DFT results

Formula	Symmetry	Method	States at the Fermi level [per eV per atom]
In4 Pd3 Ru1	No. 123	r2SCAN	0.30
Ba5 Ga6	No. 193	r2SCAN	0.076
AgAl4	I4/mmm	r2SCAN	0.35
Rh3 Sb2 Sr1	No. 12	r2SCAN	0.50
Au3 Ba2 Ga1 Sb4	No. 115	r2SCAN+rVV10	0.27
CsCl-type NpAs	No. 221	r2SCAN	0.89
Pt3 Ru1 Si4 Y2	No. 115	r2SCAN	0.28
Nb4WSi3	I4/mcm	r2SCAN	0.64
Ga1 P1 Zr2	No. 63	r2SCAN	0.39
O9 Rh1 Ru2 Sr3	No. 164	r2SCAN	0.20
Mg3TiRh4	R-3m	r2SCAN	0.41
Hg3 S2 Se1 Tl6	No. 12	r2SCAN+rVV10	0.18